Computed values

formula & space group & case & method & remark & relative resistivity change in a transverse magnetic field (orbital effect, averaged over three axes, B times mean free path of 100 T nm) [%] & relative resistivity change in a transverse magnetic field (orbital effect, averaged over three axes, B times mean free path of 1000 T nm) [%] & longitudinal orbital magnetoresistance Δρ/ρ at Bℓ = 100 T nm, averaged over three axes [%] & longitudinal orbital magnetoresistance Δρ/ρ at Bℓ = 1000 T nm, averaged over three axes [%] \\
\hline
Hf$_2$Si & I4/mcm & relaxed using the r2SCAN functional & HSE06 + Boltzmann transport with a constant mean free path & not checked against measurements & 2.7 & 66 & 1.1 & 17 \\